DFT results

When Ba7 Nb4 O21 Ti2 (R3̄m, rhombohedral) is calculated with r²SCAN shifted to the HSE06 gap, the refractive index extrapolated to infinite wavelength is 2.15, the high-frequency relative permittivity is 4.62, the refractive index at a wavelength of 589 nm is 2.21, the long-wavelength birefringence is 0.102, the double refraction for 589 nm light is 0.113 and the Abbe number is 26.

When Rh2 Sn1 V1 (I4/mmm, tetragonal) is calculated with DFT-r2SCAN, the intraband plasma frequency is 1.50 eV, the square root of the mean-square Fermi velocity is 1.98 ×10⁵ m/s, the interconnect figure of merit ρλ is 59.7 ×10⁻¹⁶ Ω m², the smallest principal plasma frequency is 1.32 eV, the largest principal value of ωp is 1.80 eV and the best-axis ρλ is 43.2 ×10⁻¹⁶ Ω m².

When Ga2 In1 Rh3 (P4/mmm, tetragonal) is calculated with DFT-r2SCAN, the average Bader charge of Rh is -0.67 e, the average Bader charge of In is 0.64 e and the average Bader charge of Ga is 0.68 e.

We ran DFT-r2SCAN on antiperovskite Gd₃AlC and found that its Gd–C nearest-neighbor distance is 2.47 Å and its Gd–Al nearest-neighbor distance is 3.50 Å.